an intermediate of the gas-phase reaction SiCl(CH3)3 + Si(NH2)(OSiH3)3 → Si(CH3)3(NH2) + SiCl(OSiH3)3, singlet, whose only reacting bonds are the old Si-N and the new Si-N; second reactant: a molecular model of an amino group on oxide; surface modeled: silicon oxynitride by ωB97X-D3(BJ) => interatomic distance R(Si-Cl) for the bond cleaved during the reaction 3.91 angstrom, Mayer bond index of the Si-Cl bond that the reaction cleaves 0.03, interatomic distance R(Si-N) for the bond cleaved during the reaction 1.79 angstrom, Mayer bond index of the Si-N bond that the reaction cleaves 0.94, Si-N bond distance (bond that forms during the reaction) 1.83 angstrom, Mayer bond order (MBO) of the Si–N bond created during the reaction 0.85